Compound  System  Functional  Remark  Removal energy at the easiest site found, with any ligands taken from the surface [eV]
(2×1)-reconstructed Si(100) with one H on every dimer atom after H→Br exchange of 5.1 per nm²  removal of one surface atom as SiBr(g), 1.18 nm² slab cell  RPBE//r2SCAN+rVV10  not checked against measurements; an upper bound  5.03